First-principles data

| formula | symmetry | system | theory | remark | result |
|---|---|---|---|---|---|
| an extra Mg atom in amorphous Ta50Si20N30 | - | relaxed from the largest voids, mean over sites | r2SCAN | a learned potential made the glass | q_Bader(Mg) at the lowest-barrier saddle point 1.60 e; V_Bader(Mg) at the lowest-barrier saddle point 5.2 Å3; Mg magnetic moment at the saddle point of the easiest hop 0.0 Bohr magnetons; NN distance of Mg (saddle point, lowest-barrier hop) 2.05 Å |
| added magnesium atom in sp²-hybridized amorphous BN | - | in the +2 charge state, mean over the most stable site of each cell | r2SCAN | the glass is a bond-switching model | Bader charge on the Mg atom 1.74 e; total spin magnetic moment 0 Bohr magnetons |
| rock-salt magnesia | - | vacancy-N pair (V_{O}–N_{O}), charge -1, atom: Mg with 1 N at 2.05 Å and 4 O at 2.11 to 2.16 Å, 2.1 Å from the defect | r2SCAN | leaves out electrons in basins with no nucleus | net Bader charge on Mg in the ground state 1.62 e; defect-induced change in the Bader charge on magnesium -0.05 e |
| alpha-quartz silicon dioxide | - | K-Mg pair (K_{i}–Mg_{Si}), charge -1, atom: Mg with 4 O at 1.85 to 1.95 Å, part of the defect | r2SCAN | - | net Bader charge on Mg in the ground state 1.67 e |
| hydroxylated α-Al2O3(0001), with 15.3 bridging OH per nm² | - | Mg atom (bonded to 5 C, and to 2 O of the surface) of intact adsorbed MgCp2, coverage 0.73 per nm² | r2SCAN on r2SCAN+rVV10 geometries | partly dissociated, with a bond stretched by over 18% | Mg Bader charge (ground state) 1.69 e; Mg Bader charge (core-hole state, incl. hole charge) 2.08 e; change in adsorbate Bader electron population from the ground state to the core-hole state (overestimates electron transfer) 0.16 |
| single Mg interstitial in low-density amorphous SiO2 | - | in the +1 charge state, mean over the most stable site of each cell | r2SCAN | the glass is a bond-switching model | Bader charge on the Mg atom 1.46 e; total spin magnetic moment 1 Bohr magnetons |
| clean Ru(0001) | - | Mg atom (bonded to 2 C, and to 4 Ru of the surface) of intact adsorbed MgCp2, surface coverage 0.99 nm⁻² | r2SCAN on r2SCAN+rVV10 geometries | partly dissociated, with a bond stretched by over 18% | Mg Bader charge (ground state) 1.53 e; Mg Bader charge (core-hole state, incl. hole charge) 1.42 e; change in adsorbate Bader electron population from the ground state to the core-hole state (overestimates electron transfer) 1.11 |
| NiAl (nickel monoaluminide) | Pm-3m | Mg_Al at the (112) APB, rigid-body shift (1/2)[11-1] | r2SCAN | - | QTAIM charge of Mg in the site adjacent to the fault plane 1.58 e; nearest-neighbour distance of Mg at the site closest to the fault plane 2.501 Å; net atomic charge of Mg from Bader analysis, far from the fault 1.60 e; shortest bond length of Mg in the bulk-like region away from the fault 2.542 Å; relaxation volume Ω_rel in the bulk-like region distant from the fault 3.1 Å3 |
| bare (100)-oriented silicon surface with asymmetric dimers in a primitive (2×2) pattern | - | Mg atom (bonded to 4 C, and to 2 Si of the surface) of intact adsorbed MgCp2, surface coverage 0.85 nm⁻² | r2SCAN on r2SCAN+rVV10 geometries | partly dissociated, with a bond stretched by over 18% | Mg Bader charge (ground state) 1.59 e; Mg Bader charge (core-hole state, incl. hole charge) 1.52 e; change in adsorbate Bader electron population from the ground state to the core-hole state (overestimates electron transfer) 0.77 |
| one Mg atom on free-standing monolayer 1T-TiS2 with two S vacancies, one in each face and as close as they can be | - | where it lands | r2SCAN+rVV10 | - | Bader charge on the Mg atom 1.67 e; shortest Mg-S distance 2.31 Å; shortest Mg-Ti distance 3.16 Å |